First-principles data

HSE06@PBE predicts that Sr2HfSnO6 [I4/m] has a calculated smallest direct gap of 5.600 eV.

PW91 predicts that willemite-II Si3N4 [I-43d] has a calculated smallest direct gap of 4.253 eV. Experiment gives Si3N4 (c (cubic), Fd-3m) a band gap of 4.8 eV.

PBE+D3(BJ) predicts that body-centered tetragonal ZnO has a calculated smallest direct gap of 0.822 eV. Experimentally, ZnO (wurtzite, P63mc) has a band gap of 3.4 eV (300 K).

HSE06@PBE predicts that GeCO4 [P2] has a calculated smallest direct gap of 5.944 eV.